Simulation summary

* ScWCr4 [F-43m]: DFT (PBEsol) density of states within about 0.4 eV of the Fermi level 0.746 states/eV per atom
* Cu2HgSnSe3Te [Cm]: DFT (PBEsol) density of states within about 0.4 eV of the Fermi level 0.160 states/eV per atom
* rhombohedral barium bismuth oxide: r2SCAN+rVV10 energy of formation -2.07 eV per atom
* CaBi2S4, neutral vacant S site (6-fold site) in a sheet, 28-atom cell: hybrid DFT (HSE06) calculated widest gap near the Fermi level 0.934 eV, calculated gap between filled and empty levels 0.265 eV
* Fe4CoAl2 [R-3m], neutral Al-on-Fe antisite (next to 4 Al, 3 Co and 7 Fe), 28-atom cell, from the pure elements: DFT (PBEsol) defect formation energy 0.03 eV
* La2ScPt4Al3 [P-4m2], neutral Pt vacancy (site 1 of 3), 30-atom cell, from the pure elements: hybrid DFT (HSE06) (remark: doubtful: it includes the strain energy of another functional's geometry) defect formation energy 2.28 eV
* LaFeCN [P4/nmm], Co-on-Fe substitution, 1 in 8: DFT (r2SCAN) (remark: doubtful: the cells may be in different spin or electronic states, so their differences needn't come from the stated change) substitution energy -0.60 eV
* PdAuAgIn(1 0 0) surface [I-4m2], 8.3 Å film: r2SCAN+SOC (remark: doubtful: it includes the strain energy of another functional's geometry) surface energy 1.04 J/m²
* Ti2CoPd [P4/mmm]: DFT (r2SCAN) net moment 0.05 μB per atom
* HfSnS2Te2 [P-3m1], neutral vacant Sn site, 24-atom cell, from the pure elements: rVV10 defect formation energy 3.25 eV
* ordered Rb2Al2.5In0.5 [Imm2]: hybrid DFT (HSE06) volume 33.4 Å³ per atom
* Pt2NiAg(11-20) surface [R-3m], 4.1 Å film: PBEsol+DMFT calculated band gap 0.00 eV
* InAl6Sb7 [R3m], neutral vacant Sb site (site 6 of 7), 42-atom cell, from the pure elements: PET-OMat-S (machine-learned potential) defect formation energy 3.15 eV
* Ta5NbW3Ru3 [Pm]: hybrid DFT (HSE06) (remark: doubtful: the average over energy may be far from the value at the Fermi level itself, and can even change the other way) density of states within about 0.4 eV of the Fermi level 0.245 states/eV per atom
* Cu2HfS3(0 1 0) surface [P21/m], 5.5 Å film: hybrid DFT (HSE06) surface energy 0.66 J/m²
* MgYAl [P31m], Ge-on-Al substitution (next to 3 Mg and 6 Y), 1 in 9: revTPSS density of states within about 0.4 eV of the Fermi level 0.445 states/eV per atom